{"compound": "the reaction CH3CH2OH* → CH3CH2O* + H* on Rh(111) precovered with 6.0 Cl per nm²", "system": "1.01 nm² cell", "method": "harmonic transition-state theory on r2SCAN+rVV10//rev-vdW-DF2", "remark": "the same calculation in rev-vdW-DF2 missed its lab check on clean surfaces' barriers; the slab's lower magnetic state isn't used", "log10 k_fwd (s⁻¹) at 200 °C": 2.5, "log10 k_fwd (s⁻¹) at 300 °C": 4.3, "log10 k_fwd (s⁻¹) at 400 °C": 5.6, "300 °C reverse rate constant per site at unit coverages, log10(k/s⁻¹)": 7.2}
{"compound": "In-Ga-Zn oxide (amorphous, 4:2:3 metal atomic ratio)", "system": "O atom (bonded to 1 In, 1 Ga and 2 Zn; 3.32 Å from the defect) at an O vacancy (charge +2; the missing O was bonded to 2 In and 1 Zn; nearest metals Zn at 2.0 Å, In at 2.4 Å, In at 2.6 Å, In at 3.1 Å and Zn at 3.1 Å)", "method": "r2SCAN", "remark": "not checked against measurements; a learned potential made the glass; without the cell's charged background, about 0.2 eV higher per unit of positive charge; with the core hole its sign may differ", "O 1s BE shift (initial state only) vs. mean O BE of the defect-free film [eV]": -0.20, "initial-state O 1s core-level binding energy shift relative to the same atom in the defect-free structure [eV]": -0.26}
{"compound": "B-Ta2O5", "system": "Be-on-Ta substitution", "method": "r2SCAN", "remark": "this charge state isn't settled", "net atomic charge of Be from Bader analysis, defect charge state +3 [e]": 1.77, "net atomic charge of Be from Bader analysis, defect charge state +2 [e]": 1.77, "net atomic charge of Be from Bader analysis, defect charge state +1 [e]": 1.77, "net atomic charge of Be from Bader analysis, defect charge state 0 [e]": 1.77, "net atomic charge of Be from Bader analysis, defect charge state -3 [e]": 1.77}
{"compound": "beta-Si3N4", "space_group": "P63/m", "system": "vacancy of Si, charge -1, spin 1/2, about C1 symmetry, nucleus: N with 3 Si at 1.73 to 1.75 Å, 2.85 Å from the atom with the most spin", "method": "HSE06", "p-projected spin magnetization within the atom's PAW sphere [electrons]": 0.015}
{"compound": "4H-SiC", "system": "Pt-on-Si substitution, most stable configuration of each charge state", "method": "HSE06", "remark": "the spin is unsure; not checked against measurements", "ΔE^f (q = 0, hydrostatic, ΔV/V0 = -1.5%) [meV]": 149, "ΔE^f (q = 0, hydrostatic, ΔV/V0 = +1.5%) [meV]": -143, "ΔE_form (-2% biaxial strain, (001) plane, q = 0) [meV]": 283, "ΔE_form (+2% biaxial strain, (001) plane, q = 0) [meV]": -337, "formation energy at -1% strain under [100] uniaxial stress relative to the unstrained crystal, charge state 0, energetically most favourable orientation [meV]": 16, "formation energy at +1% strain under [100] uniaxial stress relative to the unstrained crystal, charge state 0, energetically most favourable orientation [meV]": -106}
{"compound": "the reaction cyclo[CCHCH(O)CHCHCH]* → cyclo[CCCH(O)CHCHCH]* + H* on Mo(321)", "method": "rev-vdW-DF2", "remark": "this method missed its lab check", "forward activation barrier from the adsorbed reactant [eV]": 0.21}
{"compound": "ZB InP", "system": "O-O pair (O_P–O_P), most stable configuration of each charge state", "method": "HSE06", "lowest principal value of the force dipole tensor at defect charge q = 0 (positive when it dilates the crystal) [eV]": -20.7, "middle principal value of the elastic dipole tensor Pij at q = 0 (positive = expands the crystal) [eV]": -15.9, "largest principal value of the elastic dipole tensor in charge state 0 (positive for lattice expansion) [eV]": -8.7}
{"compound": "AlH(CH3)F* → AlHF* + CH3* on Al/Rh-terminated RhAl(110)", "method": "optB88-vdW//rev-vdW-DF2", "remark": "the same calculation in rev-vdW-DF2 missed its lab check", "forward activation barrier from the adsorbed reactant [eV]": 0.83, "Ea,app (from the gas-phase reactant) [eV]": -1.83}
{"compound": "the reaction cyclo[CH2CH2CH2CHCH]* → cyclo[CH2CH2CHCHCH]* + H* on Ru(0001)", "method": "harmonic transition-state theory on optB88-vdW//rev-vdW-DF2", "remark": "the same calculation in rev-vdW-DF2 missed its lab check on barriers", "log10 k_fwd (s⁻¹) at 200 °C": 11.2, "log10 k_fwd (s⁻¹) at 300 °C": 11.5, "log10 k_fwd (s⁻¹) at 400 °C": 11.7, "300 °C reverse rate constant per site at unit coverages, log10(k/s⁻¹)": 7.5, "log10 of the fraction of gas-phase collisions with the surface that lead to reaction at 300 °C": 0.0}
{"compound": "anatase TiO2", "system": "Si-on-Ti substitution", "method": "DD-RSH-CAM", "remark": "the carriers may be the host's own; a charge may not be stable", "charge-state transition level (4+/3+) referenced to the VBM [eV]": 1.10, "charge-state transition level (4+/3+) under the CBM [eV]": 3.56}
{"compound": "one additional Mg atom in an amorphous SiO2 network carrying one OH group per six Si atoms", "system": "total charge +1, EF halfway between the band edges, sample mean over cells with the metal at each cell's lowest-energy site", "method": "HSE06 on r2SCAN geometries", "remark": "not checked against measurements; the glass is a bond-switching model", "solution energy relative to a free Mg atom [eV]": -1.52}
{"compound": "RhScGe", "space_group": "P-62m", "system": "r2SCAN-optimized geometry", "method": "r2SCAN + SOC + Boltzmann transport with a constant mean free path", "remark": "not checked against measurements", "transverse orbital magnetoresistance Δρ/ρ at Bλ = 100 T nm (averaged over three axes) [%]": 2.0, "transverse orbital magnetoresistance Δρ/ρ at Bλ = 1000 T nm (averaged over three axes) [%]": 68, "orbital LMR at B × MFP = 100 T nm (mean of three axes) [%]": 1.1, "orbital LMR at B × MFP = 1000 T nm (mean of three axes) [%]": 29}
{"compound": "the aqueous equilibrium [Ru(H2O)6]³⁺ + NH2OH ⇌ [Ru(NH2OH)(H2O)5]³⁺ + H2O", "system": "ligand, in any protonation state: hydroxylamine", "method": "r2SCAN-D4/SMD//B3LYP-D4 with no outer waters", "remark": "the same calculation in ωB97M-V/SMD missed its lab check; the method's mean absolute error on like measurements is 8.8 log units", "log10 of the complex formation constant at 25 °C": 11.6}
{"compound": "gaseous InCl(NH2)2", "system": "name: diamidochloroindium", "method": "ωB97X-D3(BJ)", "net atomic charge of indium in the Hirshfeld scheme [e]": 0.69, "net atomic charge of chlorine in the Hirshfeld scheme [e]": -0.30, "q_Hirshfeld per amido ligand [e]": -0.20}
{"compound": "parallel bilayer of PtSe2 on HfSe2 in AbC CaB stacking", "system": "stacking listed bottom to top, anions in uppercase, layers strained to a common in-plane lattice constant", "method": "r2SCAN+rVV10", "remark": "not checked against measurements", "relative energy with respect to AbC AbC stacking [meV per unit cell]": 89.87, "van der Waals gap (distance between facing atomic planes) [angstrom]": 3.757, "potential step (top vacuum minus bottom vacuum) [mV]": 64.9}
{"compound": "loss of OH from HfCl2(OH) to give HfCl2 in the gas phase", "method": "PBE0-D3(BJ)//ωB97X-D3(BJ)", "remark": "not checked against measurements", "bond dissociation energy D_0 [eV]": 5.65}